Compound & Case & Theory & Zero-point correction to the activation barrier [eV] & Zero-point correction to the reaction energy (to the separated products) [eV] \\
\hline
H-precovered 4H-SiC(000-1) surface with bilayer steps, bare only where the reaction needs open sites & reaction SiH3* + H* → SiH2* + H2(g) (elimination from an adsorbed fragment; the group's H leaves with the other site's H) at two neighbouring atoms of a step's edge (Si-SiH3 and Si-H), slab model with a 2.62 nm² lateral cell & r²SCAN+rVV10 & -0.14 & -0.17 \\